{"formula": "gas-phase reaction Al(CH2CHCH2)(CH3)2 → Al(CH3)2 + CH2CHCH2", "xc": "a collision-limit estimate on PBE0-D3(BJ) with Lindemann falloff", "remark": "not checked against measurements", "upper-limit log10 k (k in s⁻¹) at 300 °C with 100 Pa of N2 as bath gas": -6.3}
{"formula": "gas-phase reaction MoO2Cl → MoOCl + O", "xc": "a collision-limit estimate on ωB97M(2)//PBE0-D3(BJ) with Lindemann falloff", "remark": "not checked against measurements", "upper-limit log10 k (k in s⁻¹) at 300 °C with 100 Pa of N2 as bath gas": -42.5}
{"formula": "gas-phase reaction SiHF3 → SiF3 + H", "xc": "a collision-limit estimate on PBE0-D3(BJ) with Lindemann falloff", "remark": "not checked against measurements", "upper-limit log10 k (k in s⁻¹) at 300 °C with 100 Pa of N2 as bath gas": -21.0}
{"formula": "gas-phase reaction AlH2(iPr-amd) → AlH(iPr-amd) + H", "case": "iPr-amd: N,N'-diisopropylacetamidinate", "xc": "a collision-limit estimate on ωB97M(2)//PBE0-D3(BJ) with Lindemann falloff", "remark": "not checked against measurements", "upper-limit log10 k (k in s⁻¹) at 300 °C with 100 Pa of N2 as bath gas": -16.9}